crystal, symmetry, case, method, remark, result
GaAlAs2, P3m1, "neutral As monovacancy (site 2 of 6), periodic cell with 36 atoms", DFT-HSE06, -, calculated energy gap between occupied and unoccupied states 0.000 eV
Ga3AlP2As2, Pm, "Si substituting for Ga (site 3 of 3), 16.7% Si", DFT-r2SCAN, -, calculated widest gap in the density of states around EF 1.383 eV; calculated energy gap between occupied and unoccupied states 0.000 eV
Y6Au4AlGa, I4/mmm, -, HSE12+SOC, -, average volume per atom 23.1 Å³ per atom
(100)-oriented InAl4Sb5 surface, I-4m2, 4.4 Å thin film, DFT-HSE06, -, specific surface energy 0.48 J/m2
Ti2Si2MoC5, R3m, -, WC, -, D(E) averaged from about 0.4 eV below to about 0.4 eV above EF 0.359 states/eV per atom
TlCdSbBr6, P312, "neutral Br vacancy, 27-atom cell, from the pure elements", BLYP, doubtful: it includes the strain energy of another functional's geometry, defect formation energy 2.08 eV
Sc4RuCu2Ga, R-3m, "(10-10) surface, 6.6 Å film", DFT-r2SCAN, -, D(E) averaged from about 0.2 eV below to about 0.2 eV above EF 0.705 states/eV per atom
Mn6Co6WGe5, P-62m, middle pair, AM05, -, D(E) averaged from about 0.4 eV below to about 0.4 eV above EF 0.934 states/eV per atom; spin polarization ratio near the Fermi energy -15.36 %; largest local spin magnetic moment μ_spin 2.567 μ_B
BaAu2Ga2, P4/nmm, "neutral Ba monovacancy, 40-site supercell, all Δμ = 0 relative to the elemental phases", OFR2, doubtful: it includes the strain energy of another functional's geometry, defect formation energy 3.47 eV
BiCrF6, R-3, "neutral Bi antisite on the Cr site, periodic cell with 32 atoms", DFT-HSE06, -, calculated widest gap in the density of states around EF 5.065 eV; calculated energy gap between occupied and unoccupied states 5.065 eV; M_tot per cell 9 μ_B; largest local spin magnetic moment μ_spin 2.574 μ_B
La2Ir2Ni, Immm, -, DFT-PBEsol, -, θD from the mean sound velocity 184.7 K
Li3Ta2NbCo3Al3, Imm2, -, DFT-HSE06, -, calculated band gap Eg 1.26 eV
delta′-Ti2N, I41/amd, "Nb substituting for Ti, 5% Nb", DFT-r2SCAN, -, D(E) averaged from about 0.4 eV below to about 0.4 eV above EF 0.466 states/eV per atom
(010)-oriented Mg5Rh6Te surface, Cmmm, 13.1 Å thin film, DFT-r2SCAN, -, D(E) averaged from about 0.2 eV below to about 0.2 eV above EF 0.394 states/eV per atom
Cs4HBr3, Cmmm, "Te substituting for Br (site 1 of 2), 16.7% Te", DFT-PBEsol, -, calculated widest gap in the density of states around EF 3.001 eV; calculated energy gap between occupied and unoccupied states 0.000 eV
wolframite InTaO4, P2/c, "(001) surface, 5.2 Å film", TPSS, -, ionization energy 6.92 eV